Formula; Space group; Case; Theory; Remark; Result
the reaction MoCl5* + SiCl3* → MoCl4* + SiCl4* on Si-terminated Mo5Si3(110); -; -; RPBE//rev-vdW-DF2; "this method puts whole depositions too far uphill; a bond is so stretched that an adsorbate may be little more than its pieces"; reaction energy (each species adsorbed separately) -0.30 eV
hexagonal molybdenum phosphide; No. 187; Cl trapped at a vacancy of P, Cl coordinated by 6 Mo and 2 P, vacancy formation energy included, Cl from HCl releasing H2, removed P referenced to elemental P; r2SCAN+rVV10 on rescaled r2SCAN geometries; not checked against measurements; "solution energy (without zero-point energy) 3.87 eV; solution energy (with zero-point energy from r2SCAN) 3.88 eV"
gas-phase abstraction Cu(hfac)(vtms) + OH → Cu(Si(CH2)(CH3)2(CHCH2))(hfac) + H2O; -; hfac: hexafluoroacetylacetonate, vtms: vinyltrimethylsilane, SiC5H12; ωB97M-V//ωB97X-D3(BJ); -; "Eckart tunneling factor at the highest transition state (100 °C) 1; Eckart tunneling factor at the highest transition state (200 °C) 1; Eckart tunneling factor at the highest transition state (300 °C) 1; Eckart tunneling factor at the highest transition state (400 °C) 1"
Pd on W's site in amorphous W4N; -; mean over sites; r²SCAN; a learned potential made the glass; "Bader charge of Pd -0.76 e; Bader volume of Pd 16.8 Å³; magnetic moment of Pd 0 μB; distance from Pd to its nearest atom 2.47 Å"
a-GaZnO (Ga:Zn = 5:1); -; 60 Ga atoms, defect-free, melt-quenched sample 4; HSE06 on r2SCAN geometries; "such values missed their lab check; a learned potential made the glass"; "mean size of the quadrupole coupling C_Q of ⁷¹Ga (over all) 16.9 MHz; mean size of the quadrupole coupling C_Q of ⁷¹Ga (over the 31 bonded to 4 O) 18.5 MHz; mean size of the quadrupole coupling C_Q of ⁷¹Ga (over the 28 bonded to 5 O) 15.8 MHz"
bare rutile SnO2(110); -; ligand transfer O* + PF5 → O-PF4* + F*, which hands F to a top Sn atom (originally bonded to 5 O), 1.29 nm² cell; HSE06-D3(BJ)//r2SCAN+rVV10; "not checked against measurements; sensitive to the slab's thickness; the saddle may be that of another motion"; "activation barrier (from the adsorbed state) 0.01 eV; transition-state energy (relative to the separated reactants) -1.69 eV; reverse barrier 0.08 eV; overall barrier (largest rise from any state to a later one) 0.01 eV"
ζ-niobium pentoxide; -; N dopant on an O site, 8f site coordinated to 2 Nb atoms, average bond length 1.94 Å, growth conditions giving the lowest formation energy, with N and O chemical potentials of -1.03 and -3.19 eV referenced to the elemental phases; r2SCAN with HSE06 band edges; not checked against measurements; "formation energy with Fermi level at valence band top (charge +5) -7.91 eV; formation energy with Fermi level at valence band top (charge +4) -5.68 eV; formation energy with Fermi level at valence band top (charge +2) -1.73 eV; formation energy with Fermi level at valence band top (charge 0) 2.86 eV; formation energy with Fermi level at valence band top (charge -1) 4.66 eV"
2×1 reconstructed Si0.5Ge0.5(100) surface, each dimer atom bearing one H, with O added at a density of 0.8 per square nanometre; -; recoil ejection of SiO from the surface, collective outward surface-normal recoil of 10.31 eV on SiO with its co-shared ligands, 3 Si-Ge and 1 O-Si substrate bonds, Si 2.83 Å below the highest atom, 1.22 nm² cell, 0 K, one trajectory; r2SCAN molecular dynamics; -; "gain in potential energy (at 87.3 fs) 7.27 eV; gain in potential energy (at 105.3 fs) 7.38 eV; gain in potential energy (at 123.3 fs) 7.62 eV; gain in potential energy (at 142.8 fs) 7.64 eV; gain in potential energy (at 162.3 fs) 7.63 eV"
excess Ag atom dissolved in porous OSG (SiCOH) at two methyl groups per three Si; -; average of the lowest-energy sites of the cells; r2SCAN+rVV10 on r2SCAN geometries; "not checked against measurements; the glass is a bond-switching model; inside a band"; transition level above valence band (+2/+1) -0.70 eV
α-AlF3(01-12) at its sixfold site; -; reaction Al(CH3CN)* + CH3CN(g) → Al(CH3CN)2* at a top Al atom (originally bonded to 6 F), 1.92 nm² cell; r2SCAN+rVV10; "not checked against measurements; a state may be metastable"; reaction energy of the ligand's uptake 0.21 eV
a-InGaZnO4 at a low density of 4.75 g/cm³; -; "In atom (neighbours O at 2.03, 2.08, 2.09 and 2.13 Å; nearest metal Zn at 3.26 Å; 5.42 Å from the defect) at an O vacancy holding one H (charge 0; as H on metal; the missing O was bonded to 2 In, 1 Ga and 1 Zn; nearest metals In at 1.9 Å, In at 2.5 Å, Zn at 2.6 Å, Ga at 2.9 Å and Zn at 3.4 Å)"; LAK on r2SCAN geometries; "not checked against measurements; a learned potential made the glass; it may ionize in a larger cell; the isotropic part lacks core polarization; this form is never the stable one in HSE06"; "isotropic ¹¹⁵In hyperfine coupling 134 MHz; principal ¹¹⁵In hyperfine value (smallest in size) 133 MHz; principal ¹¹⁵In hyperfine value (middle in size) 134 MHz; principal ¹¹⁵In hyperfine value (largest in size) 135 MHz"
Ti(CH3)Cp2 adsorbed on Si-terminated TiSi(210) (axes b < c < a); -; -; optB88-vdW//rev-vdW-DF2; the same calculation in rev-vdW-DF2 missed its lab check; formation energy (against Ti(s), CH4(g) and H2(g)) 9.26 eV